Q: What does DFT-PBEsol give for germanium replacing gallium (Ge_Ga) (site 1 of 2) in InGa2Al3As6 (space group P1) (1 in 4)?
A: The lattice constant a is 4.079 Å, the lattice constant b is 7.063 Å, the lattice constant c is 10.76 Å, the mean distance from the doped site to its 4 nearest neighbours is 2.532 Å and the change in volume per atom is 1.085 %.

Q: What does DFT-PBE give for a neutral Mg-on-Zn antisite in MgZnO2 (space group R-3m) (32-atom cell, from the pure elements)?
A: The formation energy is -2.91 eV.